Computed values

formula & symmetry & system & method & remark & result \\
\hline
bilayer of a-Al$_2$O$_3$ on top of a-InGaZn$_4$O$_7$ & - & Zn atom (bonded to 1 H at 1.70 Å and 3 O at 1.94 to 2.12 Å; bonded to the added H; 0.4 Å into the amorphous InGaZn4O7 from the interface) at an O vacancy with added 2 H (charge +2; 1.2 Å into the amorphous Al2O3 from the interface) in a stack & HSE06 ΔSCF & atoms' shifts narrowly missed their lab check; one small model of the interface; includes a wider rearrangement of the stack & Zn 2p CLS vs. mean BE inside defect-free a-InGaZn$_4$O$_7$ 1.14 eV \\
reactant-complex minimum on the gas-phase potential energy surface for HF + Si(NH$_2$)(OSiH$_3$)$_3$ → NH$_3$ + SiF(OSiH$_3$)$_3$ & - & singlet; second reactant: a molecular model of an amino group on oxide; surface modeled: silicon oxynitride & PW6B95-D3(BJ)//ωB97X-D3(BJ) & not checked against measurements & ΔH(298 K) relative to separated reactants -42.1 kJ mol⁻¹ \\
α-quartz SiO2 & P3221 & interstitial Li, charge 0, spin 1/2, about C1 symmetry, nucleus: O with 2 Si at 1.62 to 1.71 Å, 1.71 Å from the atom with the most spin & HSE06 & this charge is never the stable one; its structure isn't quite that of the measured centre & ¹⁷O isotropic hyperfine coupling constant -114 MHz; A$_{dip}$(¹⁷O) (A∥ = A$_{iso}$ + 2A_dip) -22.8 MHz; ¹⁷O nuclear quadrupole coupling e²Qq/h -3.95 MHz; quadrupole asymmetry parameter 0.75; N↑ − N↓ in the atom's Voronoi cell 0.145 electrons; local s-channel spin population (PAW-sphere projection) 0.012 electrons \\
gas-phase TS for Al(CH$_3$)$_3$ + SiF(OH)(OSiH$_3$)$_2$ → Al(OSiF(OSiH$_3$)$_2$)(CH$_3$)$_2$ + CH$_4$ & - & singlet path; second reactant: a molecular model of a silanol beside a fluoride; surface modeled: silica & ωB97X-D3(BJ) & - & bond-forming H···C distance 1.55 Å; H–C Mayer bond order (forming bond) 0.35 \\
cyclo[CH$_2$CH$_2$CH$_2$CH$_2$CH$_2$CH$_2$CH$_2$CH]* → cyclo[CH$_2$CH$_2$CH$_2$CH$_2$CH$_2$CH$_2$CHCH]* + H* on Rh(111) & - & - & optB88-vdW//rev-vdW-DF2 & not checked against measurements & ΔE$_r$ (each adsorbed species calculated separately) -0.51 eV \\
α-AlF$_3$(01$\bar{1}$2) with one extra AlF$_3$ formula unit & - & ligand transfer F* + Hacac → acac* + HF, which hands acac to the added Al atom (originally bonded to 5 F), surface area of 1.92 nm² per cell & HSE06-D3(BJ)//r2SCAN+rVV10 & r2SCAN+rVV10 missed its lab check on barriers; a higher saddle may lie on the way; a lower path may exist; the barrier may be largely the molecule's release from another site; the saddle may be that of another motion & barrier height measured from the adsorbed state 1.81 eV; E$_{TS}$ − E$_{separated}$ reactants -0.35 eV; reverse barrier height referenced to the adsorbed products 0.98 eV; E$_a$,overall (largest rise from any state to a later one, incl. desorption) 1.81 eV \\
V$_2$N & P$\bar{3}$1m & Co diffusing by the vacancy mechanism, substituting for V, as a complex with a vacant V site & optB86b-vdW on r2SCAN geometries & not checked against measurements; a lower path may be missing; activation energies built on it missed their lab check & activation energy for migration within the (001) plane 2.65 eV; upper limit on the migration energy for diffusion in all three dimensions 2.72 eV; highest transition-state energy among the impurity hops, referenced to the ground-state impurity–vacancy complex 2.13 eV \\
gas-phase dissociation AlCpMe2⁺ → AlMe2⁺ + Cp & - & - & ωB97M-V//ωB97X-D3(BJ) & not checked against measurements & dissociation energy at 0 K 1.52 eV \\
Cl at the Σ13 (431)[$\bar{1}$11] STGB in fcc Cu & - & Cu-site substitution at the site of greatest compression, GB area per solute 0.98 nm² & r²SCAN & this method missed its lab check & segregation energy relative to a substitutional site in bulk Cu (negative = favorable segregation) -0.18 eV \\
reaction Ru(C2H5)Cp(CO)2* → Ru(C2H5)Cp(CO)* + CO* on Ru(0001) precovered with 1.9 (Cp) per nm² & - & in-plane cell area 1.59 nm² & RPBE//rev-vdW-DF2 & the reactant is unbound in this method, so this means little & activation energy from the adsorbed reactant 0.02 eV \\
Si(111), with one H on each top Si atom & - & band of the Si-H stretch of SiH bonded to three Si (the higher in wavenumber of 2 such; 3 modes per cell) at the reacting site after the step Si-H* + SiMe3(NMe2) → Si-SiMe3* + HNMe2, 1.2 nm² cell & PBEsol & the product may have lower forms & mean bond distance of the stretching bonds 1.506 Å \\
the first transition state in the aqueous oxidation of the Si-Si bond of SiH2(OH)-SiH2F (a cluster model of silicon) by H2O2 & - & 3 further explicit waters, etchant at 1 mol/L, multistep oxidation; at this point: Si-O forms and H transfer & ωB97M-V/SMD//B3LYP-D4 & - & Wiberg bond index of the Si–Si bond to the leaving group 0.93; charge of the central Si in Knizia's intrinsic atomic orbital scheme 0.78 e; IAO charge on the leaving Si 0.87 e \\